DFT results

When a neutral vacancy on the Cd sublattice (V<sub>Cd</sub>) in thenardite-type Cd<sub>2</sub>SiO<sub>4</sub> (Cd-rich conditions) is calculated with r²SCAN, the E<sub>f</sub> is 5.94 eV.
We ran r2SCAN+rVV10 on BiGdSe<sub>3</sub> [R3m, No. 160] and found that its magnetic moment per atom is 0.00 Bohr magnetons per atom.
We ran r²SCAN on Pr<sub>15</sub>LaI<sub>16</sub>O<sub>80</sub> [C2, No. 5] and found that its density is 5.52 g/cm3 and its ΔE vs. competing phases is 58 meV per atom.
We ran r2SCAN+rVV10 on Sr<sub>3</sub>GeN<sub>3</sub> [R-3, No. 148] and found that its shear elastic modulus is 44 GPa and its Young's modulus of elasticity is 109 GPa.
We ran HSE06 on SnZnMgO<sub>4</sub> [P4<sub>1</sub>22, No. 91] and found that its computed energy band gap is 3.99 eV.
When ordered Sn<sub>0.5</sub>Ge<sub>0.5</sub>S<sub>2</sub> [I-4, No. 82] is calculated with r2SCAN+rVV10, the V/N is 25.3 Å^3/atom.
When MoV<sub>7</sub>Ag<sub>8</sub>F<sub>48</sub> [P-1, No. 2] is calculated with r²SCAN, the V/N is 14.1 Å^3/atom.
We ran r2SCAN+rVV10 on Sn<sub>7</sub>CoZn<sub>8</sub>Ag<sub>16</sub>Te<sub>8</sub>S<sub>24</sub> [Cm, No. 8] and found that its V/N is 24.1 Å^3/atom.